Simulation summary

When gaseous GeCl3(NMe2) (name: trichloro(dimethylamino)germane) is calculated with binary-encounter-Bethe (BEB) theory on G0W0 levels//ωB97X-D3(BJ) (remark: not checked against measurements), the electron-impact ionization rate coefficient (Maxwellian electrons, kT = 2 eV) is 3.8e-16 m³/s, the electron-impact ionization rate coefficient (Maxwellian electrons, kT = 3 eV) is 3.6e-15 m³/s, the electron-impact ionization rate coefficient (Maxwellian electrons, kT = 5 eV) is 2.6e-14 m³/s and the electron-impact ionization rate coefficient (Maxwellian electrons, kT = 10 eV) is 1.4e-13 m³/s.

We ran binary-encounter-Bethe (BEB) theory on G0W0 levels//ωB97X-D3(BJ) on gaseous i-C3F7OCH3 (name: heptafluoroisopropyl methyl ether) (remark: not checked against measurements) and found that its electron-impact ionization rate coefficient (Maxwellian electrons, kT = 2 eV) is 5.1e-17 m³/s, its electron-impact ionization rate coefficient (Maxwellian electrons, kT = 3 eV) is 7.6e-16 m³/s, its electron-impact ionization rate coefficient (Maxwellian electrons, kT = 5 eV) is 8.4e-15 m³/s and its electron-impact ionization rate coefficient (Maxwellian electrons, kT = 10 eV) is 6.7e-14 m³/s.

We ran binary-encounter-Bethe (BEB) theory on G0W0 levels//ωB97X-D3(BJ) on gaseous MoMeCl2 (name: dichloro(methyl)molybdenum) (remark: not checked against measurements) and found that its electron-impact ionization rate coefficient (Maxwellian electrons, kT = 2 eV) is 4.9e-16 m³/s, its electron-impact ionization rate coefficient (Maxwellian electrons, kT = 3 eV) is 3.8e-15 m³/s, its electron-impact ionization rate coefficient (Maxwellian electrons, kT = 5 eV) is 2.4e-14 m³/s and its electron-impact ionization rate coefficient (Maxwellian electrons, kT = 10 eV) is 1.2e-13 m³/s.

When gaseous MoMeF4 (name: tetrafluoro(methyl)molybdenum) is calculated with binary-encounter-Bethe (BEB) theory on G0W0 levels//ωB97X-D3(BJ) (remark: not checked against measurements), the electron-impact ionization rate coefficient (Maxwellian electrons, kT = 2 eV) is 8.8e-17 m³/s, the electron-impact ionization rate coefficient (Maxwellian electrons, kT = 3 eV) is 9.9e-16 m³/s, the electron-impact ionization rate coefficient (Maxwellian electrons, kT = 5 eV) is 8.8e-15 m³/s and the electron-impact ionization rate coefficient (Maxwellian electrons, kT = 10 eV) is 6e-14 m³/s.

We ran binary-encounter-Bethe (BEB) theory on G0W0 levels//ωB97X-D3(BJ) on gaseous Mo(CO)3(NH3) (name: amminetricarbonylmolybdenum) (remark: not checked against measurements) and found that its electron-impact ionization rate coefficient (Maxwellian electrons, kT = 2 eV) is 1.6e-15 m³/s, its electron-impact ionization rate coefficient (Maxwellian electrons, kT = 3 eV) is 8.1e-15 m³/s, its electron-impact ionization rate coefficient (Maxwellian electrons, kT = 5 eV) is 3.7e-14 m³/s and its electron-impact ionization rate coefficient (Maxwellian electrons, kT = 10 eV) is 1.5e-13 m³/s.

We ran binary-encounter-Bethe (BEB) theory on G0W0 levels//ωB97X-D3(BJ) on gaseous Mo(PF3)2 (name: bis(trifluorophosphine)molybdenum) (remark: not checked against measurements; a ground state's spin is unsure) and found that its electron-impact ionization rate coefficient (Maxwellian electrons, kT = 2 eV) is 1.1e-15 m³/s, its electron-impact ionization rate coefficient (Maxwellian electrons, kT = 3 eV) is 6e-15 m³/s, its electron-impact ionization rate coefficient (Maxwellian electrons, kT = 5 eV) is 2.9e-14 m³/s and its electron-impact ionization rate coefficient (Maxwellian electrons, kT = 10 eV) is 1.3e-13 m³/s.

When gaseous SbH(NEtMe)2 (name: bis(ethylmethylamido)hydridoantimony) is calculated with binary-encounter-Bethe (BEB) theory on G0W0 levels//ωB97X-D3(BJ) (remark: not checked against measurements), the electron-impact ionization rate coefficient (Maxwellian electrons, kT = 2 eV) is 1.1e-15 m³/s, the electron-impact ionization rate coefficient (Maxwellian electrons, kT = 3 eV) is 7.4e-15 m³/s, the electron-impact ionization rate coefficient (Maxwellian electrons, kT = 5 eV) is 4.3e-14 m³/s and the electron-impact ionization rate coefficient (Maxwellian electrons, kT = 10 eV) is 2.1e-13 m³/s.

We ran binary-encounter-Bethe (BEB) theory on G0W0 levels//ωB97X-D3(BJ) on gaseous Si(CF3) (name: (trifluoromethyl)silicon) (remark: not checked against measurements) and found that its electron-impact ionization rate coefficient (Maxwellian electrons, kT = 2 eV) is 2.8e-16 m³/s, its electron-impact ionization rate coefficient (Maxwellian electrons, kT = 3 eV) is 1.8e-15 m³/s, its electron-impact ionization rate coefficient (Maxwellian electrons, kT = 5 eV) is 1e-14 m³/s and its electron-impact ionization rate coefficient (Maxwellian electrons, kT = 10 eV) is 5.2e-14 m³/s.